DFT results

At the r2SCAN+D3(BJ) level, C$_2$N$_2$Se (space group Cmce) (pressurized to 8 GPa) shows a maximum distance from Se to its first-shell neighbors of 1.833 Å and a relative change in volume ΔV/V$_0$ of -26.64 %.
According to PBEsol, USSe (space group Pnma) ([100] axis strained uniaxially by +1.5%) has a maximum distance from Se to its first-shell neighbors of 3.568 Å and an average Poisson strain of -0.493 %.
According to r2SCAN, Cd$_8$Mg$_2$S$_6$TeSe$_3$ (space group Pm) (pressurized to 2 GPa) has a maximum distance from Se to its first-shell neighbors of 2.651 Å and a relative change in volume ΔV/V$_0$ of -3.319 %.
At the HSE06 level, Cd2ZnSSe2 (space group Cmc21) shows a maximum distance from Se to its first-shell neighbors of 2.659 Å.
At the PBEsol level, Sn$_2$Pb$_4$ZnMgSe$_4$S$_4$ (space group Pm) (pressurized to 8 GPa) shows a maximum distance from Se to its first-shell neighbors of 2.973 Å and a relative change in volume ΔV/V$_0$ of -11.34 %.
According to HSE06, Sc$_3$LaAs$_4$Se$_4$ (space group Pm) (under biaxial strain of +0.75% in the (010) plane) has a maximum distance from Se to its first-shell neighbors of 3.350 Å and a lattice strain perpendicular to the (010) planes of -0.497 %.
According to r2SCAN+rVV10, ordered GeSe$_{0.75}$Te$_{0.25}$ (space group Pm) ([010] axis strained uniaxially by -0.8%) has a maximum distance from Se to its first-shell neighbors of 2.577 Å and an average Poisson strain of 0.406 %.
According to HSE06+D3, HfSe3 (space group P21/m) (-1.5% uniaxial strain along [010]) has a maximum distance from Se to its first-shell neighbors of 2.858 Å and an average Poisson strain of 0.321 %.
At the HSE06 level, Ga$_2$Al$_2$S$_5$Se (space group C2) (under biaxial strain of +0.75% in the (001) plane) shows a maximum distance from Se to its first-shell neighbors of 2.571 Å and a lattice strain perpendicular to the (001) planes of -0.457 %.
According to r2SCAN, Ni$_2$Y$_7$TeSe (space group Imm2) ([001] axis strained uniaxially by -0.5%) has a maximum distance from Se to its first-shell neighbors of 3.177 Å and an average Poisson strain of 0.135 %.
At the r2SCAN level, Sn$_2$Pb$_2$SeS$_3$ (space group Cmmm) ([001] axis strained uniaxially by +0.5%) shows a maximum distance from Se to its first-shell neighbors of 3.020 Å and an average Poisson strain of -0.153 %.
According to HSE06+D3, Mo$_2$WS$_2$Se$_4$ (space group Cm) (under biaxial strain of -1.2% in the (001) plane) has a maximum distance from Se to its first-shell neighbors of 2.521 Å and a lattice strain perpendicular to the (001) planes of 0.842 %.